Computed values

Within r2SCAN, monoclinic ordered NiGe0.5Si0.5 [No. 11] is found to have a D(E) averaged from about 0.4 eV below to about 0.4 eV above EF of 0.265 states/eV per atom. Within r²SCAN+rVV10, cubic iron(II) chromite (FeCr2O4) [No. 227] (-2% biaxial strain parallel to (001)) (remark: doubtful) is found to have a D(E) averaged from about 0.4 eV below to about 0.4 eV above EF of 0.383 states/eV per atom and a spin polarisation in the vicinity of the Fermi level of 97.83 %. Within r2SCAN, Zr2Al3C4 [P63/mmc] (+4.5% shear strain between [0001] and [11-20]) is found to have a D(E) averaged from about 0.4 eV below to about 0.4 eV above EF of 0.106 states/eV per atom, an E_strain of 13.31 meV/atom and a shear stress of 7.927 GPa. Within r²SCAN+rVV10, tetragonal bismuth tetroxide (BiO2) [No. 141] is found to have a D(E) averaged from about 0.4 eV below to about 0.4 eV above EF of 0.282 states/eV per atom and an energy relative to the fluorite phase of -8.10 meV/atom. Within PBE, W5GeSi9 [Imm2] (-2.4% uniaxial strain along [010]) is found to have a D(E) averaged from about 0.4 eV below to about 0.4 eV above EF of 0.154 states/eV per atom. hexagonal V3Au2S6Te [No. 189] (in the Ag2V3S6Te lattice) was studied in r2SCAN (remark: doubtful: the average over energy may be far from the value at the Fermi level itself, and can even change the other way), where its D(E) averaged from about 0.4 eV below to about 0.4 eV above EF equals 0.443 states/eV per atom. tetragonal Ga3Ni9C [No. 123] was studied in PBE (remark: doubtful: the average over energy may be far from the value at the Fermi level itself, and can even change the other way), where its D(E) averaged from about 0.4 eV below to about 0.4 eV above EF equals 0.694 states/eV per atom. CuCoS2 [P-6m2] was studied in PBE, where its D(E) averaged from about 0.4 eV below to about 0.4 eV above EF equals 0.717 states/eV per atom, its spin polarisation in the vicinity of the Fermi level equals -41.62 % and its highest spin magnetic moment among all atomic sites equals 1.581 Bohr magnetons.